First-principles data

| Formula | Case | Theory | Remark | Initial-state La 3d binding-energy shift from the perfect crystal (mean over 2 atoms 3.1 Å from the defect's centre) [eV] | Initial-state La 3d binding-energy shift from the perfect crystal (one atom 3.4 Å from the defect's centre) [eV] | Initial-state La 3d binding-energy shift from the perfect crystal (one atom 3.7 Å from the defect's centre) [eV] | Initial-state La 3d binding-energy shift from the perfect crystal (one atom 4.5 Å from the defect's centre) [eV] |
|---|---|---|---|---|---|---|---|
| A-type lanthana | Hf_La–O_i, charge q = +1, host site O (CN 6, d(O–La) = 2.73 Å) | r2SCAN meta-GGA | such values missed their lab check, which had only other elements | 0.12 | 0.23 | -0.04 | 0.26 |